1. o-HfO2 (Pca21) with 6.25 cation % Sr filled layer by layer into adjacent cation planes stacked along [001] and compensating vacancies at 3.12% of the O positions, supercell of Hf30Sr2O62, σij = 0 for all components: r²SCAN+rVV10 mean Bader charge on Sr atoms 1.59 e, mean Bader charge on Hf atoms 2.72 e, mean Bader charge on O atoms -1.37 e
2. tetragonal (P42/nmc) ZrO2 with Sr on 3.12% of the cation sites and Mo on 3.12% of the cation sites, stress-free, one quasi-random Zr30SrMoO64 cell: r²SCAN+rVV10 mean Bader charge on Sr atoms 1.59 e, mean Bader charge on Zr atoms 2.70 e, mean Bader charge on Mo atoms 2.80 e, mean Bader charge on O atoms -1.33 e
3. antipolar orthorhombic (Pbca) ZrO2 with Sr on 6.25% of the cation sites and compensating vacancies on 3.12% of the O sites, with the dopants filling adjacent cation planes in turn, normal to the polar phase's b axis, supercell of Zr30Sr2O62, σij = 0 for all components: r²SCAN+rVV10 mean Bader charge on Sr atoms 1.60 e, mean Bader charge on Zr atoms 2.68 e, mean Bader charge on O atoms -1.35 e
4. O-deficient, Sr-doped monoclinic Hf0.5Zr0.5O2 (P21/c), 3.12% of cation sites holding Sr and 1.56% of O sites empty for charge neutrality, film constrained in plane to the (001) net of the polar phase, biaxially strained by +1%, own lowest-energy orientation, alloy modeled by one Zr16Hf15SrO63 SQS: r²SCAN+rVV10 mean Bader charge on Sr atoms 1.59 e, mean Bader charge on Hf atoms 2.72 e, mean Bader charge on Zr atoms 2.68 e, mean Bader charge on O atoms -1.35 e